## amorphous ternary oxide containing indium and zinc in a mole ratio of 5 to 1, In atom (bonded to 5 O at 2.05 to 2.20 Å), defect-free quenched configuration #5
LAK on r²SCAN geometries results
remark: such values missed their lab check, which had only other elements; a learned potential made the glass
quadrupole coupling C_Q of ¹¹⁵In: 331 MHz

## amorphous In-Ga-Zn oxide (In:Ga:Zn = 1:4:1), In atom (bonded to 6 O at 2.08 to 2.39 Å), defect-free, quenched sample 8
LAK on r²SCAN geometries results
remark: such values missed their lab check, which had only other elements; a learned potential made the glass; the sign means little, as η is near 1
quadrupole coupling C_Q of ¹¹⁵In: -181 MHz

## amorphous phase of In-Ga-Zn-O with 10:1:1 cation stoichiometry, In atom (bonded to 5 O; 2.84 Å from the defect) at interstitial H (charge +1; as a hydroxyl; nearest metals Zn at 2.5 Å, In at 2.7 Å, In at 2.8 Å, In at 2.8 Å and In at 3.4 Å)
DFT-r2SCAN results
remark: such values missed their lab check, which had only other elements; a learned potential made the glass
quadrupole coupling C_Q of ¹¹⁵In: -334 MHz
field-gradient asymmetry η: 0.43

## amorphous ternary oxide containing indium and gallium in a mole ratio of 1 to 1, In atom (bonded to 6 O; 2.74 Å from the defect) at interstitial H (charge +1; as a hydroxyl; nearest metals Ga at 2.4 Å, Ga at 2.5 Å, In at 2.6 Å, In at 2.6 Å and In at 2.7 Å)
DFT-r2SCAN results
remark: such values missed their lab check, which had only other elements; a learned potential made the glass
quadrupole coupling C_Q of ¹¹⁵In: -268 MHz
field-gradient asymmetry η: 0.85

## amorphous phase of In-Ga-Zn-O with 2:1:3 cation stoichiometry, In atom (with a share of the trapped electrons; neighbours O at 2.16, 2.18, 2.23 and 2.39 Å; nearest metal Zn at 2.67 Å; 2.56 Å from the defect) at an O vacancy holding one H (charge -1; as H on metal; the missing O was bonded to 3 In; nearest metals In at 2.1 Å, In at 2.6 Å, In at 2.6 Å, Ga at 2.6 Å and Ga at 3.1 Å)
DFT-r2SCAN results
remark: such values missed their lab check, which had only other elements; a learned potential made the glass; the structure isn't a minimum in HSE06; it may ionize in a larger cell; metals trap two of the electrons, and in HSE06 such forms are almost never as stable as charge +1
quadrupole coupling C_Q of ¹¹⁵In: -306 MHz
field-gradient asymmetry η: 0.37

## amorphous ternary oxide containing indium and zinc in a mole ratio of 1 to 3, In atom (bonded to 5 O; to 6 O without the defect; 2.65 Å from the defect) at an O vacancy (charge +2; the missing O was bonded to 1 In and 3 Zn; nearest metals Zn at 2.2 Å, Zn at 2.4 Å, Zn at 2.4 Å, In at 2.6 Å and Zn at 3.1 Å)
LAK on r²SCAN geometries results
remark: such values missed their lab check, which had only other elements; a learned potential made the glass
quadrupole coupling C_Q of ¹¹⁵In: 139 MHz

## amorphous phase of In-Ga-Zn-O with 1:1:2 cation stoichiometry, In atom (with a share of the trapped electrons; neighbours O at 2.14, 2.24, 2.25 and 2.50 Å; nearest metal Zn at 2.92 Å; 3.23 Å from the defect) at interstitial H (charge -1; as a hydroxyl; nearest metals Zn at 2.4 Å, Zn at 2.5 Å, Zn at 2.5 Å, Ga at 2.5 Å and Zn at 2.9 Å)
DFT-r2SCAN results
remark: such values missed their lab check, which had only other elements; a learned potential made the glass; it may ionize in a larger cell; metals trap two of the electrons, and in HSE06 such forms are almost never as stable as charge +1
quadrupole coupling C_Q of ¹¹⁵In: -275 MHz
field-gradient asymmetry η: 0.30

## amorphous ternary oxide containing indium and zinc in a mole ratio of 1 to 1, In atom (bonded to 6 O; 3.65 Å from the defect) at an O vacancy holding two H (charge +2; as one H on metal and a hydroxyl; the missing O was bonded to 2 In and 2 Zn; nearest metals Zn at 1.9 Å, In at 2.1 Å, Zn at 2.6 Å, In at 3.0 Å and In at 3.6 Å)
DFT-r2SCAN results
remark: such values missed their lab check, which had only other elements; a learned potential made the glass; the sign means little, as η is near 1
quadrupole coupling C_Q of ¹¹⁵In: 133 MHz
field-gradient asymmetry η: 0.99

## amorphous ternary oxide containing indium and gallium in a mole ratio of 2 to 1, In atom (bonded to 6 O at 2.09 to 2.27 Å), defect-free quenched configuration #5
LAK on r²SCAN geometries results
remark: such values missed their lab check, which had only other elements; a learned potential made the glass
quadrupole coupling C_Q of ¹¹⁵In: -83 MHz

## amorphous phase of In-Ga-Zn-O with 2:3:1 cation stoichiometry, In atom (with a share of the trapped electrons; neighbours O at 2.18, 2.21, 2.22 and 2.22 Å; H at 2.14 Å; nearest metal Ga at 2.60 Å; 1.55 Å from the defect) at an O vacancy holding one H (charge -1; as H on metal; the missing O was bonded to 1 In, 2 Ga and 1 Zn; nearest metals In at 1.6 Å, Ga at 2.0 Å, Ga at 2.1 Å, Zn at 2.7 Å and Ga at 3.5 Å)
HSE06 on r²SCAN geometries results
remark: such values missed their lab check, which had only other elements; a learned potential made the glass; it may ionize in a larger cell; metals trap two of the electrons, and in HSE06 such forms are almost never as stable as charge +1
quadrupole coupling C_Q of ¹¹⁵In: -252 MHz
field-gradient asymmetry η: 0.54

## In₂O₃ in the amorphous phase, In atom (bonded to 6 O at 2.07 to 2.57 Å), defect-free quenched configuration #6
LAK on r²SCAN geometries results
remark: such values missed their lab check, which had only other elements; a learned potential made the glass
quadrupole coupling C_Q of ¹¹⁵In: -171 MHz

## amorphous In-Zn oxide (In:Zn = 2:1), In atom (bonded to 4 O and 1 H; to 5 O without the defect; 2.21 Å from the defect) at an O vacancy holding one H (charge +1; as H on metal; the missing O was bonded to 4 In and 1 Zn; nearest metals Zn at 2.1 Å, In at 2.3 Å, In at 2.3 Å, In at 2.5 Å and In at 2.7 Å)
DFT-r2SCAN results
remark: such values missed their lab check, which had only other elements; a learned potential made the glass
quadrupole coupling C_Q of ¹¹⁵In: 186 MHz
field-gradient asymmetry η: 0.68

## amorphous phase of In-Ga-Zn-O with 1:2:1 cation stoichiometry, In atom (with a share of the trapped electrons; neighbours O at 2.10, 2.12, 2.26 and 2.57 Å; nearest metal Ga at 2.72 Å; 1.48 Å from the defect) at an O vacancy with one H 3.3 Å away (charge -1; as H on metal; the missing O was bonded to 2 Ga and 1 Zn; the metals nearest to the vacant site are In at 1.5 Å, Ga at 1.8 Å, Zn at 2.1 Å, In at 3.2 Å and Ga at 3.3 Å)
LAK on r²SCAN geometries results
remark: such values missed their lab check, which had only other elements; a learned potential made the glass; metals trap two of the electrons, and in HSE06 such forms are almost never as stable as charge +1
quadrupole coupling C_Q of ¹¹⁵In: -356 MHz
field-gradient asymmetry η: 0.60

## amorphous phase of In-Ga-Zn-O with 5:1:6 cation stoichiometry, In atom (bonded to 5 O; 2.83 Å from the defect) at an O vacancy holding one H (charge +1; as H on metal; the missing O was bonded to 3 In and 1 Zn; nearest metals Zn at 2.0 Å, In at 2.3 Å, In at 2.4 Å, In at 2.8 Å and In at 2.8 Å)
HSE06 on r²SCAN geometries results
remark: such values missed their lab check, which had only other elements; a learned potential made the glass; the sign means little, as η is near 1
quadrupole coupling C_Q of ¹¹⁵In: -202 MHz

## amorphous phase of In-Ga-Zn-O with 3:2:1 cation stoichiometry, In atom (bonded to 6 O at 2.02 to 2.60 Å), defect-free quenched configuration #8
LAK on r²SCAN geometries results
remark: such values missed their lab check, which had only other elements; a learned potential made the glass
quadrupole coupling C_Q of ¹¹⁵In: 311 MHz

## amorphous phase of In-Ga-Zn-O with 4:2:3 cation stoichiometry, In atom (bonded to 5 O; to 6 O without the defect; 2.45 Å from the defect) at an O vacancy with one H 2.2 Å away (charge -1; as H on metal; the missing O was bonded to 1 In, 1 Ga and 2 Zn; the metals nearest to the vacant site are Zn at 1.4 Å, Ga at 1.5 Å, Zn at 2.0 Å, In at 2.4 Å and Zn at 3.4 Å)
LAK on r²SCAN geometries results
remark: such values missed their lab check, which had only other elements; a learned potential made the glass; it may ionize in a larger cell; metals trap two of the electrons, and in HSE06 such forms are almost never as stable as charge +1; the sign means little, as η is near 1
quadrupole coupling C_Q of ¹¹⁵In: 270 MHz

## amorphous ternary oxide containing indium and gallium in a mole ratio of 1 to 2, In atom (bonded to 6 O at 2.11 to 2.37 Å), defect-free quenched configuration #7
r²SCAN with semicore states results
remark: such values missed their lab check, which had only other elements; a learned potential made the glass
quadrupole coupling C_Q of ¹¹⁵In: 288 MHz

## InGaZnO₄ in the amorphous phase, In atom (bonded to 5 O; 3.91 Å from the defect) at an O vacancy holding one H (charge -1; as H on metal; the missing O was bonded to 3 In and 1 Zn; nearest metals In at 1.7 Å, Zn at 1.7 Å, In at 2.1 Å, In at 2.5 Å and Ga at 3.6 Å)
DFT-r2SCAN results
remark: such values missed their lab check, which had only other elements; a learned potential made the glass; it may ionize in a larger cell; metals trap two of the electrons, and in HSE06 such forms are almost never as stable as charge +1
quadrupole coupling C_Q of ¹¹⁵In: 277 MHz
field-gradient asymmetry η: 0.29

## amorphous In-Ga-Zn oxide (In:Ga:Zn = 4:1:1), In atom (bonded to 6 O; to 5 O without the defect; 2.69 Å from the defect) at interstitial H (charge -1; as a hydroxyl; nearest metals Zn at 2.5 Å, In at 2.5 Å, In at 2.7 Å, In at 2.8 Å and In at 3.0 Å)
DFT-r2SCAN results
remark: such values missed their lab check, which had only other elements; a learned potential made the glass; metals trap two of the electrons, and in HSE06 such forms are almost never as stable as charge +1; includes a lasting rearrangement of the glass
quadrupole coupling C_Q of ¹¹⁵In: -162 MHz
field-gradient asymmetry η: 0.74

## amorphous phase of In-Ga-Zn-O with 3:1:2 cation stoichiometry, In atom (bonded to 5 O; 2.68 Å from the defect) at an O vacancy with one H 4.4 Å away (charge -1; as H on metal; the missing O was bonded to 3 In; the metals nearest to the vacant site are In at 1.5 Å, In at 2.2 Å, Ga at 2.5 Å, In at 2.7 Å and In at 3.5 Å)
DFT-r2SCAN results
remark: such values missed their lab check, which had only other elements; a learned potential made the glass; it may ionize in a larger cell; metals trap two of the electrons, and in HSE06 such forms are almost never as stable as charge +1; includes a lasting rearrangement of the glass
quadrupole coupling C_Q of ¹¹⁵In: -222 MHz
field-gradient asymmetry η: 0.44

## amorphous phase of In-Ga-Zn-O with 3:1:1 cation stoichiometry, In atom (bonded to 5 O at 2.04 to 2.19 Å), defect-free quenched configuration #7
r²SCAN with semicore states results
remark: such values missed their lab check, which had only other elements; a learned potential made the glass
quadrupole coupling C_Q of ¹¹⁵In: 335 MHz

## amorphous phase of In-Ga-Zn-O with 5:1:3 cation stoichiometry, In atom (neighbours O at 2.06, 2.11, 2.24, 2.26 and 2.44 Å; H at 1.86 Å; nearest metal Zn at 3.13 Å; 1.86 Å from the defect) at an O vacancy holding two H (charge +2; as one H on metal and a hydroxyl; the missing O was bonded to 2 In and 2 Zn; nearest metals In at 1.9 Å, Zn at 2.1 Å, Zn at 2.2 Å, In at 2.6 Å and Zn at 3.7 Å)
LAK on r²SCAN geometries results
remark: such values missed their lab check, which had only other elements; a learned potential made the glass
quadrupole coupling C_Q of ¹¹⁵In: 285 MHz
field-gradient asymmetry η: 0.87

## amorphous ternary oxide containing indium and gallium in a mole ratio of 3 to 1, In atom (bonded to 6 O; 3.48 Å from the defect) at an O vacancy holding one H (charge +1; as H on metal; the missing O was bonded to 3 In and 1 Ga; nearest metals In at 2.0 Å, In at 2.1 Å, Ga at 2.1 Å, In at 2.7 Å and Ga at 3.7 Å)
LAK on r²SCAN geometries results
remark: such values missed their lab check, which had only other elements; a learned potential made the glass
quadrupole coupling C_Q of ¹¹⁵In: -149 MHz

## amorphous ternary oxide containing indium and gallium in a mole ratio of 1 to 5, In atom (bonded to 4 O and 1 H; to 5 O without the defect; 1.80 Å from the defect) at interstitial H (charge -1; as H on metal; nearest metals Ga at 1.7 Å, In at 1.8 Å, Ga at 2.3 Å, In at 2.8 Å and Ga at 3.6 Å)
LAK on r²SCAN geometries results
remark: such values missed their lab check, which had only other elements; a learned potential made the glass; usually not the lowest form at this charge
quadrupole coupling C_Q of ¹¹⁵In: -243 MHz